Relaxed structures from a DFT study of an O vacancy near the interface of SiO2 on Si0.75Ge0.25(001) strained to Si

They can include metastable forms and reference structures, such as a clean host or a free molecule. Learned potentials proposed many of the starting structures, and made any amorphous part.

A reaction's end (FGe20H7O68Si113), relaxed in r2SCAN:
209
Lattice="10.8886 0 0 0 10.8886 0 0.5327 0.1803 30.2467" pbc="T T T"
O 2.798 8.169 0.111
O 8.296 2.682 0.219
Si 4.399 4.09 0.598
Si 1.632 7.078 0.552
Si 3.929 9.287 0.581
Si 1.274 1.254 0.675
Si 7.228 1.523 0.719
Si 9.128 9.087 0.743
Si 9.407 3.76 0.799
Si 7.444 7.354 0.752
Si 2.8 5.393 1.807
Si 2.825 0.015 1.933
Si 0.089 8.181 1.946
Si 5.566 8.183 1.921
Si 5.672 2.741 2.021
Si 8.308 5.5 1.96
Si 10.918 2.589 2.133
Si 8.272 10.832 2.083
Si 4.189 6.753 3.236
Si 4.206 1.381 3.302
Si 1.49 4.048 3.287
Si 1.469 9.534 3.319
Si 6.985 4.122 3.381
Si 9.695 6.785 3.362
Si 6.837 9.529 3.396
Si 9.604 1.266 3.496
Si 2.867 8.155 4.64
Si 2.868 2.742 4.69
Ge 0.14 5.391 4.746
Ge 5.524 5.427 4.727
Si 8.292 8.169 4.699
Si 8.307 2.74 4.77
Ge 0.121 10.808 4.818
Ge 5.501 10.896 4.779
Ge 1.516 1.379 6.14
Si 4.185 4.06 6.146
Ge 1.535 6.817 6.122
Ge 6.94 6.819 6.136
Si 4.151 9.483 6.135
Ge 6.929 1.393 6.17
Si 9.661 4.044 6.173
Si 9.61 9.464 6.179
Si 5.549 2.745 7.547
Si 2.871 5.433 7.539
Si 8.305 5.417 7.52
Si 11.006 8.142 7.527
Si 5.546 8.179 7.527
Si 2.844 10.86 7.529
Si 8.296 10.873 7.544
Si 11.017 2.712 7.556
Si 4.188 1.368 8.874
Si 9.642 1.357 8.922
Si 1.517 4.056 8.898
Si 6.953 4.071 8.906
Si 4.209 6.816 8.916
Si 9.655 6.78 8.884
Si 1.48 9.502 8.894
Si 6.921 9.521 8.898
Si 8.304 8.153 10.23
Si 2.891 2.73 10.28
Si 8.308 2.737 10.305
Ge 5.581 5.429 10.307
Ge 11.012 5.396 10.281
Si 2.858 8.192 10.287
Ge 5.532 10.901 10.278
Ge 11.002 10.851 10.31
Ge 1.546 1.363 11.697
Ge 6.898 1.406 11.72
Si 4.228 4.055 11.715
Si 9.667 4.059 11.721
Ge 1.525 6.784 11.692
Ge 6.987 6.827 11.717
Si 9.603 9.462 11.665
Si 4.177 9.559 11.702
Si 10.952 8.099 13.033
Si 5.572 8.236 13.027
Si 8.229 10.813 13.01
Si 11.058 2.718 13.069
Si 2.93 5.429 13.094
Si 8.351 5.431 13.12
Si 5.548 2.772 13.192
Si 2.875 10.9 13.16
Si 9.62 1.283 14.261
Si 1.44 9.424 14.345
Si 1.579 4.056 14.44
Si 4.292 6.883 14.408
Si 6.991 4.136 14.53
Si 9.662 6.8 14.533
Si 6.889 9.527 14.476
Si 4.201 1.408 14.605
Si 10.916 10.757 15.603
Si 8.394 2.648 15.714
Si 2.827 8.153 15.74
Ge 11.111 5.41 15.85
Ge 5.806 5.75 15.891
Si 8.291 8.223 15.852
Si 3.054 2.979 15.987
Ge 5.589 10.908 15.976
O 1.09 0.914 16.292
Si 10.085 3.619 17.009
Si 4.246 4.61 17.133
Si 9.444 9.774 17.128
Si 7.326 1.183 17.194
Si 1.836 6.57 17.164
Si 3.973 9.576 17.175
Si 0.825 2.007 17.46
O 2.333 2.627 17.48
Ge 6.985 7.186 17.583
O 3.057 5.61 17.697
O 8.397 10.923 17.69
H 3.029 10.502 17.863
O 5.079 4.018 18.405
H 9.632 3.997 18.361
O 10.028 8.987 18.448
O 6.879 2.072 18.491
O 1.131 7.22 18.482
Si 5.384 8.557 18.71
O 0.336 1.172 18.762
Si 6.387 3.459 19.17
Si 10.677 7.716 19.225
O 7.601 4.538 19.273
O 9.632 6.47 19.324
Si 8.052 6.089 19.536
O 5.95 9.906 19.486
O 4.931 7.544 19.941
Si 10.971 1.313 20.351
O 9.391 1.299 20.746
O 5.914 3.152 20.667
O 11.123 8.237 20.694
O 0.745 2.716 20.763
O 4.654 0.862 21.017
Si 5.678 10.507 20.969
O 7.78 6.418 21.124
O 0.75 10.888 21.05
O 3.312 3.062 21.222
O 7.078 0.153 21.535
Si 4.748 2.409 21.487
O 1.689 5.087 21.492
Si 4.714 7.766 21.543
Si 10.963 9.537 21.644
Si 1.821 3.461 21.698
Si 8.63 0.365 21.84
O 9.373 9.811 21.837
O 3.166 7.386 21.854
O 5.023 9.324 21.868
Si 2.373 6.145 22.507
O 5.678 6.879 22.495
Si 7.173 6.216 22.644
F 9.857 5.058 22.89
O 5.208 2.58 23.031
O 6.992 4.625 22.98
H 10.642 5.542 23.044
O 0.755 9.219 23.074
O 1.468 2.974 23.195
O 8.743 1.032 23.298
O 3.442 5.271 23.344
O 1.204 6.668 23.513
Si 6.196 3.542 23.889
H 1.938 3.319 23.961
Si 0.502 8.016 24.12
O 9.826 7.679 24.187
Si 8.05 1.217 24.739
O 7.174 2.579 24.738
Si 8.389 7.091 24.653
O 5.293 4.388 24.938
Si 3.868 5.125 24.888
O 7.121 10.801 25.079
O 2.688 4.199 25.517
O 3.948 6.589 25.545
O 8.653 5.794 25.63
O 7.761 8.287 25.607
O 1.089 8.398 25.563
O 9.264 1.389 25.794
H 2.58 10.429 25.823
O 5.306 8.866 25.954
Si 6.797 9.526 26.044
O 0.711 2.675 26.387
Si 4.434 7.676 26.646
Si 1.951 9.339 26.577
Si 1.997 3.549 26.83
Si 10.101 2.241 26.877
Si 8.916 5.211 27.122
O 9.293 3.625 27.162
O 3.104 8.388 27.245
O 3.102 2.606 27.537
O 5.271 4.139 27.627
O 6.921 10.138 27.561
O 5.297 6.837 27.746
O 0.971 9.974 27.696
O 1.601 4.767 27.806
O 10.154 6.032 27.815
O 5.362 1.419 27.933
O 7.553 5.426 27.966
O 10.3 1.233 28.139
Si 4.559 2.797 28.215
Si 5.976 5.457 28.286
Si 6.157 0.188 28.653
Si 0.523 5.54 28.729
Si 10.97 10.781 28.78
O 9.874 9.761 29.413
O 1.323 6.739 29.47
O 5.111 10.144 29.476
H 7.705 7.296 29.561
O 7.22 0.888 29.65
O 4.416 3.093 29.805
O 10.828 4.48 29.791
H 2.33 2.396 29.947
O 5.754 5.353 29.897
O 0.98 0.313 30.052

A reaction's end (FGe20H7O68Si113), relaxed in r2SCAN:
209
Lattice="10.8886 0 0 0 10.8886 0 0.5327 0.1803 30.2467" pbc="T T T"
O 2.823 8.183 0.121
O 8.309 2.685 0.241
Si 4.431 4.081 0.566
Si 1.673 7.084 0.58
Si 3.952 9.302 0.589
Si 1.278 1.261 0.675
Si 7.245 1.516 0.728
Si 9.409 3.761 0.848
Si 7.457 7.351 0.766
Si 9.146 9.072 0.753
Si 2.844 5.391 1.804
Si 2.829 0.019 1.935
Si 5.583 8.191 1.93
Si 5.672 2.726 2.014
Si 8.305 5.5 1.987
Si 0.107 8.173 1.96
Si 8.295 10.826 2.087
Si 0.049 2.59 2.153
Si 4.21 6.756 3.243
Si 4.21 1.379 3.307
Si 1.516 4.055 3.287
Si 1.479 9.535 3.327
Si 6.977 4.114 3.385
Si 9.705 6.783 3.375
Si 6.856 9.533 3.403
Si 9.62 1.261 3.504
Si 2.878 8.154 4.643
Si 2.879 2.744 4.695
Ge 0.156 5.39 4.748
Ge 5.531 5.426 4.737
Si 8.304 8.17 4.707
Si 8.313 2.737 4.768
Ge 0.132 10.804 4.828
Ge 5.51 10.896 4.781
Ge 1.525 1.381 6.143
Ge 1.544 6.819 6.125
Ge 6.951 6.819 6.139
Si 4.161 9.482 6.136
Ge 6.936 1.394 6.172
Si 9.669 4.042 6.168
Si 4.191 4.061 6.153
Si 9.619 9.464 6.187
Si 5.556 2.746 7.549
Si 2.876 5.434 7.543
Si 8.316 5.415 7.52
Si 11.014 8.141 7.531
Si 5.554 8.177 7.527
Si 2.852 10.861 7.529
Si 8.302 10.873 7.546
Si 0.133 2.712 7.555
Si 4.194 1.37 8.874
Si 9.647 1.359 8.922
Si 1.52 4.057 8.897
Si 6.96 4.072 8.905
Si 4.215 6.817 8.916
Si 9.661 6.78 8.885
Si 1.487 9.504 8.893
Si 6.926 9.522 8.898
Si 8.307 8.153 10.229
Si 2.893 2.73 10.278
Si 8.311 2.737 10.303
Ge 5.586 5.429 10.303
Ge 11.016 5.396 10.28
Si 2.864 8.193 10.284
Ge 5.536 10.901 10.275
Ge 11.006 10.852 10.307
Ge 1.546 1.365 11.695
Ge 6.901 1.405 11.717
Si 4.231 4.056 11.71
Si 9.668 4.059 11.717
Ge 1.529 6.785 11.686
Ge 6.987 6.828 11.714
Si 9.607 9.465 11.661
Si 4.178 9.563 11.697
Si 10.957 8.101 13.024
Si 5.571 8.239 13.02
Si 8.231 10.814 13.008
Si 11.054 2.718 13.065
Si 2.932 5.431 13.088
Si 8.35 5.43 13.114
Si 5.548 2.771 13.185
Si 2.875 10.901 13.156
Si 9.616 1.287 14.261
Si 1.44 9.426 14.34
Si 1.575 4.059 14.429
Si 4.287 6.89 14.4
Si 6.988 4.136 14.52
Si 9.664 6.804 14.518
Si 6.887 9.527 14.469
Si 4.199 1.409 14.599
Si 10.915 10.758 15.597
Si 8.385 2.651 15.714
Si 2.823 8.156 15.739
Ge 11.111 5.419 15.836
Si 8.295 8.221 15.837
Ge 5.803 5.753 15.872
Si 3.044 2.979 15.975
Ge 5.585 10.907 15.97
O 1.092 0.911 16.288
Si 10.084 3.631 16.991
Si 4.236 4.616 17.105
Si 9.441 9.773 17.117
Si 7.319 1.179 17.191
Si 1.828 6.574 17.162
Si 3.979 9.569 17.176
Si 0.816 2.016 17.443
O 2.325 2.632 17.471
Ge 7.001 7.168 17.564
O 3.053 5.613 17.686
O 8.395 10.921 17.679
H 3.043 10.491 17.879
H 9.652 4.008 18.349
O 5.078 4.009 18.36
O 10.018 8.98 18.434
O 6.863 2.053 18.497
O 1.118 7.212 18.483
O 11.18 1.193 18.74
Si 5.418 8.545 18.685
Si 6.375 3.458 19.144
O 7.607 4.517 19.232
Si 10.669 7.721 19.228
O 9.623 6.476 19.351
O 6.001 9.896 19.444
Si 8.046 6.064 19.538
O 4.998 7.534 19.929
Si 10.951 1.355 20.33
O 5.872 3.202 20.64
O 0.744 2.76 20.705
O 11.12 8.273 20.684
O 9.38 1.363 20.766
O 4.644 0.876 20.873
Si 5.682 10.529 20.904
O 0.737 10.932 21.022
O 7.774 6.311 21.143
O 3.284 3.064 21.269
Si 4.728 2.394 21.433
O 7.062 0.198 21.5
O 1.66 5.129 21.474
Si 4.737 7.788 21.519
Si 10.955 9.582 21.624
Si 1.784 3.504 21.684
Si 8.61 0.404 21.835
O 3.192 7.387 21.789
O 5.012 9.361 21.812
O 9.362 9.856 21.807
Si 2.357 6.191 22.477
O 5.7 6.947 22.519
Si 7.16 6.205 22.674
O 5.253 2.441 22.96
O 0.759 9.287 23.05
O 6.86 4.635 23.068
O 1.351 3.016 23.16
O 8.699 1.044 23.31
O 3.42 5.284 23.304
O 1.321 6.777 23.557
Si 6.097 3.46 23.894
H 1.679 3.435 23.961
O 9.824 7.701 24.032
Si 0.492 8.064 24.077
Si 8.444 7.094 24.64
Si 8.013 1.22 24.758
O 7.127 2.575 24.767
O 5.013 4.097 24.92
Si 3.732 5.051 24.852
O 7.087 10.805 25.103
H 5.599 6.356 25.236
F 6.513 6.138 25.438
O 2.45 4.329 25.507
O 4.092 6.513 25.519
O 8.937 5.849 25.614
O 7.878 8.347 25.586
O 0.977 8.478 25.557
O 9.229 1.416 25.809
H 2.594 10.421 25.822
O 5.359 8.794 26.002
Si 6.843 9.506 26.061
O 0.7 2.635 26.445
Si 1.912 9.35 26.556
Si 4.426 7.651 26.691
Si 1.966 3.55 26.85
Si 10.07 2.242 26.91
Si 8.998 5.26 27.121
O 9.309 3.654 27.195
O 3.046 8.326 27.171
O 3.189 2.657 27.406
O 5.395 4.135 27.6
O 6.949 10.123 27.578
O 0.999 10.006 27.717
O 5.218 6.817 27.839
O 5.392 1.417 27.92
O 1.627 4.701 27.916
O 7.606 5.541 27.905
O 10.215 6.045 27.883
O 10.248 1.214 28.161
Si 4.615 2.819 28.158
Si 6.041 5.47 28.281
Si 6.181 0.189 28.654
Si 0.561 5.534 28.798
Si 10.96 10.78 28.795
O 9.888 9.731 29.419
O 1.379 6.741 29.497
O 5.125 10.155 29.478
H 7.722 7.3 29.574
O 7.241 0.892 29.652
O 4.409 3.13 29.741
H 2.347 2.379 29.928
O 10.849 4.502 29.87
O 5.857 5.312 29.895
O 0.952 0.329 30.073

A reaction's end (FGe20H7O68Si113), relaxed in r2SCAN:
209
Lattice="10.8886 0 0 0 10.8886 0 0.5327 0.1803 30.2467" pbc="T T T"
O 2.792 8.17 0.124
O 8.299 2.681 0.23
Si 4.406 4.082 0.592
Si 1.629 7.075 0.562
Si 3.916 9.29 0.603
Si 1.275 1.264 0.688
Si 7.232 1.523 0.737
Si 9.13 9.085 0.743
Si 9.409 3.763 0.805
Si 7.441 7.357 0.752
Si 2.805 5.387 1.805
Si 5.565 8.184 1.926
Si 2.814 0.016 1.951
Si 5.671 2.74 2.029
Si 8.305 5.502 1.962
Si 0.086 8.179 1.954
Si 10.921 2.599 2.144
Si 8.28 10.829 2.09
Si 4.19 6.75 3.237
Si 4.204 1.381 3.31
Si 1.494 4.053 3.293
Si 1.461 9.532 3.33
Si 6.984 4.123 3.384
Si 9.691 6.784 3.367
Si 6.839 9.529 3.399
Si 9.608 1.267 3.501
Si 2.865 8.152 4.641
Si 2.867 2.743 4.696
Ge 0.139 5.393 4.748
Ge 5.522 5.427 4.73
Si 8.289 8.168 4.703
Si 8.306 2.74 4.771
Ge 0.118 10.807 4.827
Ge 5.501 10.895 4.782
Ge 1.515 1.379 6.144
Si 4.184 4.06 6.149
Ge 1.533 6.817 6.124
Ge 6.938 6.819 6.138
Si 4.149 9.481 6.134
Ge 6.928 1.393 6.171
Si 9.66 4.043 6.172
Si 9.606 9.463 6.183
Si 5.548 2.744 7.547
Si 2.868 5.433 7.54
Si 8.303 5.415 7.52
Si 11.004 8.142 7.528
Si 5.542 8.178 7.526
Si 2.843 10.858 7.529
Si 8.292 10.873 7.545
Si 11.014 2.711 7.556
Si 4.186 1.366 8.872
Si 9.639 1.357 8.921
Si 1.514 4.056 8.896
Si 6.951 4.07 8.905
Si 4.205 6.816 8.915
Si 9.653 6.779 8.883
Si 1.478 9.501 8.892
Si 6.916 9.521 8.896
Si 8.298 8.151 10.224
Si 2.887 2.727 10.275
Si 8.304 2.735 10.304
Ge 5.578 5.428 10.302
Ge 11.009 5.395 10.279
Si 2.855 8.191 10.285
Ge 10.998 10.849 10.306
Ge 5.528 10.9 10.277
Ge 1.541 1.362 11.691
Ge 6.895 1.403 11.718
Si 4.224 4.053 11.707
Si 9.664 4.057 11.718
Ge 1.521 6.783 11.689
Ge 6.983 6.825 11.711
Si 9.596 9.461 11.657
Si 4.172 9.559 11.698
Si 10.941 8.098 13.023
Si 5.568 8.234 13.019
Si 8.227 10.81 13.007
Si 11.054 2.715 13.064
Si 2.926 5.424 13.086
Si 8.345 5.429 13.114
Si 5.542 2.771 13.185
Si 2.868 10.9 13.154
Si 9.617 1.281 14.258
Si 1.424 9.427 14.331
Si 1.574 4.052 14.433
Si 4.289 6.877 14.396
Si 6.986 4.133 14.521
Si 9.656 6.8 14.525
Si 6.884 9.523 14.469
Si 4.193 1.41 14.598
Si 10.909 10.757 15.605
Si 8.386 2.645 15.706
Si 2.806 8.141 15.708
Ge 11.102 5.405 15.839
Si 8.287 8.22 15.846
Ge 5.803 5.746 15.882
Si 3.046 2.978 15.984
Ge 5.581 10.908 15.962
O 1.081 0.909 16.305
Si 10.074 3.619 17.002
Si 4.241 4.611 17.124
Si 1.826 6.567 17.148
Si 3.951 9.566 17.129
Si 9.434 9.772 17.125
Si 7.317 1.182 17.187
Si 0.816 2.011 17.465
O 2.324 2.632 17.478
Ge 6.993 7.172 17.581
O 3.053 5.614 17.684
O 8.384 10.92 17.688
H 3.021 10.48 17.85
H 9.612 4.006 18.348
O 5.074 4.029 18.401
O 10.018 8.982 18.441
O 6.867 2.076 18.481
O 1.122 7.219 18.463
Si 5.36 8.54 18.646
O 11.214 1.192 18.776
Si 6.373 3.458 19.171
Si 10.68 7.72 19.223
O 7.589 4.535 19.298
O 9.634 6.474 19.339
O 5.881 9.917 19.412
Si 8.056 6.083 19.561
O 4.91 7.544 19.894
Si 10.971 1.343 20.367
O 5.88 3.13 20.656
O 11.157 8.257 20.674
O 9.395 1.355 20.776
O 0.744 2.751 20.763
Si 5.662 10.537 20.884
O 4.596 0.846 21.012
O 0.754 10.917 21.06
O 7.819 6.389 21.163
O 3.292 3.073 21.27
O 7.063 0.221 21.393
Si 4.722 2.397 21.494
O 1.664 5.122 21.511
Si 4.707 7.727 21.492
Si 10.952 9.555 21.622
Si 1.798 3.499 21.722
O 9.356 9.821 21.718
Si 8.605 0.363 21.801
O 3.166 7.394 21.828
O 5.114 9.296 21.836
O 5.66 6.835 22.446
Si 2.358 6.172 22.529
Si 7.162 6.197 22.671
H 6.322 9.144 22.87
O 5.226 2.533 23.027
O 7.004 4.592 22.976
O 0.684 9.245 23.077
O 1.409 3.011 23.21
O 8.672 0.95 23.294
O 3.445 5.269 23.325
F 7.189 9.044 23.253
O 1.3 6.75 23.591
Si 6.203 3.508 23.887
H 1.851 3.372 23.986
Si 0.47 8.03 24.127
O 9.802 7.633 24.152
O 7.187 2.558 24.742
Si 8.38 7.077 24.688
Si 8.062 1.193 24.763
O 5.287 4.356 24.918
Si 3.874 5.12 24.867
O 7.155 10.816 25.231
O 2.688 4.219 25.52
O 3.995 6.585 25.514
O 8.678 5.745 25.618
O 0.995 8.464 25.585
O 9.327 1.413 25.745
O 7.817 8.233 25.739
H 2.579 10.428 25.815
O 5.344 8.849 25.963
Si 6.843 9.487 26.119
O 0.733 2.687 26.405
Si 4.446 7.665 26.633
Si 1.94 9.345 26.573
Si 2.023 3.557 26.84
Si 10.122 2.24 26.874
Si 8.93 5.196 27.125
O 9.296 3.608 27.181
O 3.097 8.368 27.199
O 3.135 2.604 27.522
O 5.309 4.123 27.622
O 5.286 6.82 27.749
O 1.021 9.989 27.738
O 6.924 10.067 27.652
O 1.635 4.761 27.836
O 10.175 6.015 27.808
O 5.389 1.402 27.931
O 7.569 5.439 27.964
O 10.298 1.217 28.127
Si 4.589 2.784 28.208
Si 5.99 5.451 28.284
Si 6.158 0.173 28.685
Si 0.536 5.534 28.735
Si 10.978 10.782 28.792
O 9.884 9.752 29.414
O 1.321 6.742 29.48
O 5.08 10.17 29.508
H 7.702 7.298 29.563
O 7.217 0.883 29.678
O 4.434 3.082 29.797
O 10.832 4.478 29.798
O 5.766 5.343 29.896
H 2.345 2.392 29.954
O 0.951 0.335 30.082

A reaction's end (FGe20H7O68Si113), relaxed in r2SCAN:
209
Lattice="10.8886 0 0 0 10.8886 0 0.5327 0.1803 30.2467" pbc="T T T"
O 2.797 8.175 0.104
O 8.301 2.685 0.219
Si 1.631 7.082 0.545
Si 4.405 4.091 0.599
Si 3.93 9.292 0.574
Si 1.272 1.273 0.691
Si 7.233 1.525 0.716
Si 7.444 7.359 0.748
Si 9.129 9.088 0.737
Si 9.409 3.768 0.795
Si 2.804 5.399 1.802
Si 2.827 0.021 1.929
Si 0.091 8.185 1.942
Si 5.567 8.19 1.918
Si 5.678 2.743 2.021
Si 8.308 5.505 1.957
Si 10.923 2.613 2.141
Si 8.279 10.835 2.079
Si 4.192 6.759 3.232
Si 4.208 1.385 3.3
Si 1.496 4.064 3.292
Si 1.471 9.539 3.315
Si 6.989 4.126 3.379
Si 9.696 6.79 3.359
Si 6.84 9.536 3.392
Si 9.608 1.274 3.491
Si 2.869 8.161 4.637
Si 2.871 2.749 4.687
Ge 0.142 5.402 4.747
Ge 5.526 5.432 4.723
Si 8.293 8.176 4.695
Si 8.31 2.745 4.768
Ge 0.124 10.814 4.813
Ge 5.504 10.901 4.776
Ge 1.519 1.385 6.136
Si 4.187 4.066 6.143
Ge 1.537 6.826 6.121
Ge 6.942 6.826 6.131
Si 4.153 9.489 6.131
Ge 6.931 1.399 6.167
Si 9.664 4.05 6.17
Si 9.612 9.471 6.174
Si 5.551 2.751 7.544
Si 2.873 5.439 7.535
Si 8.307 5.423 7.516
Si 5.548 8.184 7.522
Si 11.007 8.15 7.525
Si 2.846 10.867 7.525
Si 8.298 10.879 7.54
Si 11.02 2.718 7.552
Si 4.19 1.374 8.871
Si 9.644 1.364 8.918
Si 1.519 4.063 8.894
Si 6.954 4.078 8.902
Si 4.211 6.822 8.912
Si 9.657 6.787 8.88
Si 1.482 9.509 8.89
Si 6.923 9.528 8.894
Si 8.305 8.159 10.226
Si 2.892 2.736 10.276
Si 8.309 2.743 10.3
Ge 5.582 5.435 10.302
Ge 11.014 5.403 10.277
Si 2.86 8.198 10.282
Ge 5.534 10.907 10.275
Ge 11.003 10.857 10.305
Ge 1.547 1.369 11.692
Ge 6.901 1.412 11.716
Si 4.229 4.062 11.71
Si 9.668 4.064 11.716
Ge 1.526 6.791 11.687
Ge 6.987 6.833 11.712
Si 9.605 9.469 11.661
Si 4.178 9.565 11.697
Si 10.953 8.106 13.028
Si 5.572 8.242 13.022
Si 8.233 10.821 13.007
Si 11.058 2.723 13.063
Si 2.931 5.436 13.087
Si 8.351 5.436 13.114
Si 5.549 2.778 13.187
Si 2.876 10.906 13.156
Si 9.624 1.289 14.261
Si 1.439 9.432 14.342
Si 1.578 4.061 14.431
Si 4.291 6.889 14.402
Si 6.991 4.142 14.525
Si 9.663 6.806 14.524
Si 6.891 9.533 14.468
Si 4.201 1.414 14.6
Si 10.917 10.762 15.607
Si 8.393 2.653 15.711
Si 2.826 8.159 15.734
Ge 11.11 5.414 15.842
Si 8.293 8.228 15.841
Ge 5.804 5.758 15.884
Si 3.053 2.986 15.979
Ge 5.589 10.912 15.969
O 1.089 0.91 16.312
Si 10.085 3.625 17.003
Si 4.244 4.616 17.124
Si 9.442 9.773 17.125
Si 7.326 1.184 17.188
Si 1.834 6.575 17.155
Si 3.973 9.581 17.168
Si 0.826 2.019 17.466
O 2.333 2.64 17.474
Ge 6.985 7.195 17.569
O 3.055 5.614 17.69
O 8.396 10.924 17.686
H 3.031 10.508 17.858
O 5.074 4.017 18.394
H 9.633 4.006 18.355
O 10.025 8.986 18.446
O 6.875 2.073 18.485
O 1.125 7.216 18.476
Si 5.386 8.564 18.701
O 0.343 1.209 18.785
Si 6.383 3.462 19.158
Si 10.67 7.71 19.218
O 7.596 4.541 19.256
O 9.627 6.462 19.315
Si 8.04 6.094 19.517
O 5.933 9.917 19.487
O 4.941 7.536 19.921
Si 10.955 1.296 20.371
O 9.367 1.27 20.739
O 5.912 3.158 20.656
O 11.114 8.21 20.695
O 0.731 2.679 20.852
O 4.638 0.877 21.022
Si 5.644 10.504 20.974
O 0.728 10.857 21.042
O 7.741 6.443 21.091
O 3.314 3.107 21.219
Si 4.746 2.426 21.483
Si 4.697 7.745 21.52
Si 10.943 9.509 21.647
O 7.049 11.014 21.561
O 1.566 5.037 21.664
Si 8.61 0.332 21.836
Si 1.829 3.399 21.78
O 3.16 7.296 21.795
O 4.954 9.317 21.841
O 9.348 9.776 21.821
H 10.721 5.16 22.07
F 9.86 5.035 22.425
O 5.674 6.898 22.495
Si 2.38 6.127 22.582
Si 7.169 6.23 22.624
O 5.212 2.593 23.025
O 6.996 4.637 22.965
O 0.738 9.212 23.075
O 8.757 0.997 23.292
O 1.57 2.833 23.262
O 3.483 5.228 23.345
O 1.356 6.737 23.658
Si 6.215 3.546 23.877
H 1.991 3.234 24.031
O 9.85 7.639 24.174
Si 0.516 8.027 24.155
Si 8.406 7.085 24.637
Si 8.065 1.205 24.73
O 7.203 2.575 24.706
Si 3.897 5.104 24.897
O 5.327 4.374 24.951
O 7.126 10.801 25.081
O 2.714 4.182 25.527
O 3.973 6.573 25.541
O 8.646 5.779 25.612
O 7.78 8.286 25.591
O 1.02 8.494 25.607
O 9.278 1.385 25.784
H 2.61 10.454 25.849
O 5.321 8.857 25.951
Si 6.811 9.519 26.04
O 0.718 2.678 26.391
Si 4.44 7.67 26.64
Si 1.961 9.373 26.599
Si 2.005 3.546 26.839
Si 10.105 2.24 26.873
Si 8.915 5.207 27.108
O 9.291 3.621 27.152
O 3.104 8.38 27.224
O 3.102 2.599 27.554
O 5.267 4.139 27.631
O 6.929 10.133 27.559
O 1.608 4.771 27.805
O 10.156 6.028 27.799
O 5.296 6.836 27.751
O 1.034 10.017 27.757
O 5.371 1.419 27.93
O 7.554 5.426 27.955
O 10.297 1.237 28.14
Si 4.563 2.793 28.221
Si 5.979 5.456 28.285
Si 6.166 0.186 28.649
Si 0.523 5.544 28.72
Si 10.972 10.798 28.802
O 9.877 9.758 29.405
O 1.319 6.745 29.464
O 5.116 10.145 29.47
O 7.226 0.888 29.648
H 7.704 7.298 29.558
O 4.424 3.087 29.812
O 10.826 4.486 29.783
H 2.331 2.388 29.94
O 5.763 5.349 29.897
O 0.926 0.343 30.108
